DFT results

| Crystal | System | Method | Remark | Ea for the wall step through the defect, easier direction [eV] | Activation energy for the domain wall to step through the defect (harder direction) [eV] | Ea for domain-wall motion past the defect (overall, easy direction) [eV] | Overall activation energy for the domain wall to cross the defect, harder direction [eV] |
|---|---|---|---|---|---|---|---|
| Si impurity replacing Hf at the 180° DW on (010) in the polar o-phase (Pca2_1) of HfO2 | with the tetragonal pattern reversed and the polar layers in register, which is locally Pbca, at -2% biaxial strain across the polar axis, charge 0, defect at (0, 0, 0) of the non-polar parent's cell, one defect per 52 Å² of wall, wall moving with oxygen crossing the cation plane | r2SCAN on r2SCAN+rVV10 geometries | not checked against measurements; a lower path may be missing | 0.365 | 0.765 | 1.114 | 1.129 |